DFT results

IrMo3Ta4 (Pmmm) | HSE | D(E) averaged from about 0.4 eV below to about 0.4 eV above EF 0.421 states/eV per atom | G_VRH 107.1 GPa | E_Hill 282.7 GPa | νH 0.320 | aggregate compressional wave velocity VP 5.147 km/s | aggregate shear-wave velocity VS 2.649 km/s
Ag3BiSe4 (C2/m), S substituting for Se (next to 4 Ag and 2 Bi), 1 in 16 | HSE | D(E) averaged from about 0.4 eV below to about 0.4 eV above EF 0.310 states/eV per atom
ordered SrPd2P0.5As1.5 (P-4m2), Si substitutional on As (Si_As) (5-fold site), 1/12 substitution | r2SCAN+SOC | D(E) averaged from about 0.4 eV below to about 0.4 eV above EF 0.455 states/eV per atom
PSiTe2Y4 (P2/m), neutral Te vacancy (V_Te) (site 1 of 2), 32 atoms/cell | GGA-PBEsol | D(E) averaged from about 0.4 eV below to about 0.4 eV above EF 0.375 states/eV per atom
Ag3Al4Ba2Ga (P-4m2) | OFR2 | D(E) averaged from about 0.4 eV below to about 0.4 eV above EF 0.555 states/eV per atom
Co2AlSi2 (P-3m1), Zn substituting for Al, 1 in 9 | MS-B86bl | D(E) averaged from about 0.4 eV below to about 0.4 eV above EF 0.361 states/eV per atom
ordered SrPd2Ge1.5Si0.5 (P-4m2), neutral Ge-on-Pd antisite defect (Ge_Pd) (site 2 of 3), 30 atoms/cell | r²SCAN | D(E) averaged from about 0.4 eV below to about 0.4 eV above EF 0.415 states/eV per atom
beta-Mn-type Al2CMo3, Sn substitutional on Al (Sn_Al), 1/16 substitution | HSE (remark: doubtful: the cells may differ in a second way, such as a distortion that only some of them made, so their differences needn't come from the stated change) | D(E) averaged from about 0.4 eV below to about 0.4 eV above EF 0.459 states/eV per atom
MoNb3 (Fm-3m) | HSE | D(E) averaged from about 0.4 eV below to about 0.4 eV above EF 0.952 states/eV per atom
O6RuSr2Zn (C2/m), Al substitutional on Zn (Al_Zn), 1/4 substitution | GAM | D(E) averaged from about 0.4 eV below to about 0.4 eV above EF 0.311 states/eV per atom | spin polarisation of the electronic states near the Fermi level 86.48 % | total spin magnetic moment of the cell 9.003 μ_B | maximum spin magnetic moment on a single atom 1.565 μ_B
A15 Nb3Pt (Pm-3n), Pb substituting for Nb, 4.17% Pb | GGA-PBEsol | D(E) averaged from about 0.4 eV below to about 0.4 eV above EF 0.979 states/eV per atom
PtRhV6 (Pm-3) | GGA-PBEsol | D(E) averaged from about 0.4 eV below to about 0.4 eV above EF 1.117 states/eV per atom
B2La3Pt9Zn (P-3m1), P substitutional on B (P_B), 1/4 substitution | SCAN+rVV10 | D(E) averaged from about 0.4 eV below to about 0.4 eV above EF 0.276 states/eV per atom
C5NbSi2Ti2 (P3m1), neutral C-on-Si antisite defect (C_Si) (site 1 of 2), 30 atoms/cell | SG4 | D(E) averaged from about 0.4 eV below to about 0.4 eV above EF 0.291 states/eV per atom
AlZn3 (I4/mmm) | r²SCAN | D(E) averaged from about 0.4 eV below to about 0.4 eV above EF 0.282 states/eV per atom
Y2Cu3AlGa (Cm) | r²SCAN | D(E) averaged from about 0.4 eV below to about 0.4 eV above EF 0.520 states/eV per atom | G_VRH 41.04 GPa | E_Hill 106.5 GPa | energy of mixing ΔE_mix (reference states: Y2Cu3Ga2 and Y2Cu3Al2, both in space group C2/m) 3.737 meV per atom | νH 0.298 | aggregate compressional wave velocity VP 4.822 km/s